Calculated properties

We ran DFT-LDA on antipolar orthorhombic (Pbca) ZrO2 doped with 18.8 cat.% Sb, charge-compensated by oxygen vacancies on 4.69% of the O sites (stress-free, one quasi-random Zr26Sb6O61 cell) (remark: not checked against measurements; a more distorted form of the stress-free antipolar phase is lower) and found that its energy relative to the polar Pca21 phase is 12.8 meV per formula unit.
When the reaction Ru(MeCp)2(g) + 5 chd(g) → Ru(s) + 5 C6H6(g) + 6 C2H4(g) (chd: 1,3-cyclohexadiene) is calculated with rev-vdW-DF2 (remark: this method missed its lab check, putting depositions too far uphill), the electronic reaction energy is 0.31 eV, the reaction free energy with each gas at 1 bar (200 °C) is -3.76 eV, the reaction free energy with each gas at 1 bar (300 °C) is -4.52 eV and the reaction free energy with each gas at 1 bar (400 °C) is -5.29 eV.
We ran r²SCAN-D4//ωB97X-D3(BJ) on the gas-phase dissociative ionization e⁻ + GaH(AsH3) → Ga(AsH3) + H⁺ + 2 e⁻ (remark: not checked against measurements) and found that its thermochemical threshold energy at 0 K is 16.31 eV.
When one N atom replacing one O atom in amorphous In-Ga-Zn oxide (In:Ga:Zn atomic ratio 1:3:2) (at an O site originally bonded to Ga at 1.85 Å, Ga at 1.87 Å, Ga at 1.89 Å, Fermi level at the conduction band minimum, against ½N2 and ½O2) is calculated with DD-PBE0 (remark: a learned potential made the glass; not checked against measurements, and a related check on crystals missed; one site in one model), the formation energy (charge +1) is 6.32 eV and the formation energy (charge -1) is 2.58 eV.
When dissociative ionization of gaseous MoOCl into MoCl + O⁺ + 2 e⁻ by electron impact is calculated with PBE0-D3(BJ)//ωB97X-D3(BJ) (remark: not checked against measurements), the thermochemical threshold energy at 0 K is 19.79 eV.
We ran HSE06 on r²SCAN geometries on an In atom (bonded to 6 O; to 5 O without the defect; 3.47 Å from the defect) at interstitial H (charge -1; as H on metal; nearest metals Zn at 1.7 Å, Zn at 1.8 Å, In at 2.2 Å, Zn at 3.3 Å and Zn at 3.3 Å) in amorphous In-Zn oxide (In:Zn = 1:1) (remark: such values missed their lab check, which had only other elements; a learned potential made the glass; usually not the lowest form at this charge; includes a lasting rearrangement of the glass) and found that its quadrupole coupling C_Q of ¹¹⁵In is 228 MHz.
When the reaction Ru(C6H6)(chd) → Ru(C6H6)* + chd (with further changes of bonds; Ru(C6H6)(chd) = (benzene)(1,3-cyclohexadiene)ruthenium) on methylated amorphous SiO2 (a model of SiOCH), with 2.8 Si-CH3 and 1.4 OH per nm² (1.45 nm² cell, gas at 10 Pa) is calculated with transition-state theory on optB88-vdW//r²SCAN+rVV10 (remark: r2SCAN+rVV10 missed its lab check on sticking probabilities; a lower path may exist; one patch of a glass that a learned potential made; other bonds change too; the adsorbed product is no minimum; the slab may have a lower form; with estimated vibrations), the log10 of the net rate per site in s⁻¹, ignoring competing reactions (150 °C) is -14.2, the log10 of the net rate per site in s⁻¹, ignoring competing reactions (250 °C) is -11.9, the log10 of the net rate per site in s⁻¹, ignoring competing reactions (350 °C) is -10.4 and the log10 of the net rate per site in s⁻¹, ignoring competing reactions (450 °C) is -9.3.
We ran rev-vdW-DF2 on splitting of chemisorbed Mo(CH2CHCH2) into a molybdenum adatom and adsorbed CH2CHCH2 on Mo(111) (remark: this method missed its lab check) and found that its activation barrier from the adsorbed reactant is 0.60 eV.
When an F atom (bonded to Si, and to Al of the surface; one of 2 alike) of intact adsorbed SiF4 on pristine NiAl(110) (coverage 1.08 per nm²) is calculated with r²SCAN+rVV10 (remark: partly dissociated, with a bond stretched by over 18%), the bond length F-Si is 1.93 Å, the bond length F-Al (to the surface) is 1.82 Å and the height above the adsorbate-free surface's top heavy atom is 2.0 Å.
When the ligand transfer O* + SF4 → O-SF3* + F*, which hands F to a top Mg atom (originally bonded to 5 O) on pristine MgO(100) surface (1.41 nm² cell) is calculated with r²SCAN+rVV10 (remark: not checked against measurements), the activation barrier (from the adsorbed state) is 0.59 eV, the transition-state energy (relative to the separated reactants) is -0.86 eV and the reverse barrier is 0.09 eV.
When Lu- and Ta-codoped o-Hf0.5Zr0.5O2 (Pca2₁), Lu at 3.12% and Ta at 3.12% of the cation sublattice (stress-free, one quasi-random Hf15Zr15LuTaO64 cell, uniform polarization reversal through the tetragonal structure) is calculated with r2SCAN meta-GGA (remark: the same calculation in r2SCAN+rVV10 missed its lab check; real films switch at far lower fields), the intrinsic coercive field from the path's steepest slope (forward) is 14.1 MV/cm and the intrinsic coercive field from the path's steepest slope (backward) is 13.9 MV/cm.
We ran RPBE//rev-vdW-DF2 on the elementary step PH3* → PH2* + H* at the Al/Ir-terminated (110) surface of IrAl (remark: not checked against measurements) and found that its reaction energy (each species adsorbed separately) is -0.73 eV.
When an O atom (bonded to 2 In and 1 Zn; 3.15 Å from the defect) at interstitial H (charge +1; as a hydroxyl; nearest metals Zn at 2.2 Å, Zn at 2.4 Å, Zn at 2.7 Å, In at 2.7 Å and In at 2.9 Å) in amorphous-phase InGaZnO4 is calculated with r2SCAN meta-GGA (remark: such values missed their lab check; a learned potential made the glass), the quadrupole coupling C_Q of ¹⁷O is 3.03 MHz and the field-gradient asymmetry η is 0.25.
When an isolated pair of neutral Ti and Ru atoms (lowest electronic state found, spin-unrestricted) is calculated with scalar-relativistic r²SCAN, the net number of unpaired spins (1.4 Å apart) is 0.00, the net number of unpaired spins (1.5 Å apart) is 0.00 and the net number of unpaired spins (1.6 Å apart) is 0.00.
We ran DFT (PBEsol) on the A step (close-packed, with a square microfacet) on the (111) surface of Rh (Fm-3m) (unreconstructed, one layer high, from the vicinal (335) surface with terraces 8.5 Å wide, mean over the Rh atoms with 9 neighbours within 3.20 Å) and found that its outward displacement from the bulk site (normal to the vicinal surface) is -0.06 Å, its mean change in its bond lengths from the bulk is -0.9 % and its centre of its occupied d states (relative to the Fermi level) is -2.62 eV.
We ran PBEsol ΔSCF on r²SCAN+rVV10 geometries on a C atom (in C2F3O2; bonded to 3 F and C) of reacted CF3COOH (split into C2F3O2 (on Hf) and H (on O)) on amorphous HfO2 bearing 6.7 OH groups per square nanometer (coverage 0.84 per nm²) (remark: its lab check passed, but had no case like this; one small patch, and a learned potential made the glass; other products may be lower) and found that its core-level C 1s binding energy (from the vacuum level of the adsorbate-free surface, calibrated to one measured line) is 297.07 eV.
When HfCl4 adsorbed on a full inhibitor layer of acetic acid (bound by AcOH → C2H3O2* + ½ H2; 6.7 per nm²), less one molecule per cell, on Cu (111), bare (1.48 nm² cell) is calculated with r²SCAN+rVV10 (remark: the inhibitors move aside, over an unknown barrier), the shortest distance from the molecule's Cl to the surface's Cu is 2.35 Å, the shortest distance from the molecule's Hf to an inhibitor's O is 2.06 Å, the height of the precursor's Hf above the undisturbed layer's top heavy atom is 0.4 Å and the net Bader charge of the adsorbed molecule is -0.04 e.
When the isolated neutral Kr–In diatomic system (lowest electronic state found) is calculated with scalar-relativistic r²SCAN, the highest occupied orbital energy (0.7 Å apart) is -2.79 eV, the highest occupied orbital energy (0.8 Å apart) is -2.60 eV, the highest occupied orbital energy (0.9 Å apart) is -2.51 eV, the highest occupied orbital energy (1 Å apart) is -2.54 eV, the highest occupied orbital energy (1.1 Å apart) is -2.60 eV and the highest occupied orbital energy (1.2 Å apart) is -2.63 eV.
When a Ga atom (neighbours O at 1.80, 1.81 and 1.83 Å; nearest metal In at 2.79 Å; 1.89 Å from the defect) with the most spin in its sphere at an O vacancy (charge +1; the missing O was bonded to 1 In, 1 Ga and 1 Zn; nearest metals Ga at 1.9 Å, In at 2.1 Å, Zn at 2.1 Å, Zn at 3.4 Å and Ga at 3.5 Å) in amorphous In-Ga-Zn-O (In:Ga:Zn = 1:2:1) is calculated with LAK on r²SCAN geometries (remark: not checked against measurements; a learned potential made the glass; the isotropic part lacks core polarization; this form is never the stable one in HSE06), the isotropic ⁶⁹Ga hyperfine coupling is 862 MHz, the principal ⁶⁹Ga hyperfine value (smallest in size) is 808 MHz, the principal ⁶⁹Ga hyperfine value (middle in size) is 811 MHz and the principal ⁶⁹Ga hyperfine value (largest in size) is 966 MHz.
We ran r²SCAN with HSE06 band edges on Cl_C in cubic diamond (C) (remark: the host's gap may be too narrow) and found that its transition level above valence band (+1/0) is 2.62 eV, its transition level below conduction band (+1/0) is 2.67 eV, its transition level above valence band (0/-1) is 3.75 eV and its transition level below conduction band (0/-1) is 1.55 eV.
We ran r²SCAN+rVV10 on wurtzite-structure ZnO with 8.33% of its cation sites occupied by Be ((0001) film at -2% biaxial strain, one quasi-random Zn44Be4O48 cell) and found that its volume per cation site is 21.94 Å³, its c/a ratio is 1.677, its mean internal parameter u is 0.3696 and its mean in-plane stress (positive if tensile) is -4.9 GPa.
When the reaction Ru(PhEt)(Et-chd) → Ru(PhEt)* + Et-chd* (Ru(PhEt)(Et-chd) = (1-ethyl-1,4-cyclohexadiene)(ethylbenzene)ruthenium) on pristine TiN(100) (1.16 nm² cell, gas at 10 Pa) is calculated with transition-state theory on optB88-vdW//r²SCAN+rVV10 (remark: r2SCAN+rVV10 missed its lab check on sticking probabilities; a lower path may exist; a lower, reacted state exists; crowded by its periodic images; other bonds change too; the saddle may be that of another motion), the Arrhenius activation energy of the reaction from the adsorbed state (250 °C) is 1.29 eV, the log10 of the rate constant of the reaction from the adsorbed state in s⁻¹ (250 °C) is 0.6, the log10 of the reverse rate constant in s⁻¹ (250 °C) is -9.4 and the log10 of the reaction probability per collision (250 °C) is -5.7.
When N2 adsorbed on the Si-terminated CoSi2(111) surface is calculated with rev-vdW-DF2, the N-N bond length within the adsorbate is 1.10 Å.
We ran RPBE//r²SCAN+rVV10 on the reaction C (second layer) + Si (top layer) → C (top layer) + Si (second layer) (direct exchange between the top two layers; the two bonded atoms swap places directly, with no adatom or vacancy to help) on H-covered Si(001)-2×1, strained by +1.5% in its plane (2.44 nm² cell) (remark: not checked against measurements) and found that its reaction energy is -0.57 eV.
When the aqueous oxidation of the Si-Si bond of Si(SiH3)2(OH)-SiH3 (a cluster model of silicon) by HO2⁻ (no further explicit waters, etchant at 1 mol/L, an alternative to the lowest path found, multistep oxidation) is calculated with LC-ωPBE-D3(BJ)/SMD//B3LYP-D4 (remark: this method missed its lab check; rough, as a constrained structure stands in for a saddle; with so few waters the separated reactants lie too high, so the etchant seems too reactive), the Gibbs energy barrier at 25 °C (largest rise from the reactants or any minimum reached first) is 62.4 kJ/mol.
We ran r²SCAN+rVV10 on Ni_ML/Co(0001) (pseudomorphic) (remark: the added element's arrangement is assumed) and found that its work function is 4.77 eV.
When the reaction Zr(CH3)* → Zr* + CH3* on Si-terminated ZrSi2(021) (axes c < a < b) is calculated with rev-vdW-DF2 (remark: an earlier saddle may be higher), the Zr-C distance in the transition state (breaking bond) is 3.39 Å, the magnitude of the transition state's imaginary frequency (rigid slab) is 76 cm-1, the net Bader charge on the adsorbate in the transition state is 0.38 e and the zero-point correction to the forward barrier is 0.06 eV.
When gaseous AsI2 (name: arsenic diiodide) is calculated with ωB97X-D3(BJ), the zero-point energy is 0.038 eV.
We ran r²SCAN+rVV10 on the etch step HBr(g) → Br (on 1 Ta) + H (on 1 C) (HBr breaking its H-Br bond) on pristine TaC(100) surface (1.29 nm² cell) and found that its zero-point correction to the reaction energy (from the separated reactants to the product) is 0.06 eV.
We ran r²SCAN-D4//ωB97X-D3(BJ) on the gas-phase reaction HF + cyclo[OSiH2OSiH2OSiH2OSiH2] → HOSiH2OSiH2OSiH2OSiH2F (second reactant: a molecular model of a siloxane ring of four Si; surface modeled: silica) (remark: not checked against measurements) and found that its reaction enthalpy at 298 K is -44.0 kJ/mol.
When gaseous AlHI (name: hydridoiodoaluminium) is calculated with ωB97X-D3(BJ), the Al-H distance is 1.597 Å, the Al-I distance is 2.468 Å and the H-Al-I angle is 116 degrees.
We ran DD-r²SCAN on Pt on Si's site in diamond cubic Si (Fd-3m) (in its lowest form at each charge) and found that its relaxation volume (charge +1, Fermi level at the valence band top) is -1.3 Å³, its relaxation volume (charge +1, Fermi level at the conduction band bottom) is -4.0 Å³, its slope of the formation energy with tensile biaxial strain in the (001) plane (charge +1, Fermi level at the valence band top, minimum over orientations) is -32 meV/%, its slope of the formation energy with tensile biaxial strain in the (001) plane (charge +1, Fermi level at the valence band top, maximum over orientations) is 31 meV/%, its slope of the formation energy with tensile strain under uniaxial stress along [110] (charge +1, Fermi level at the valence band top, minimum over orientations) is -61 meV/% and its slope of the formation energy with tensile strain under uniaxial stress along [110] (charge +1, Fermi level at the valence band top, maximum over orientations) is 31 meV/%.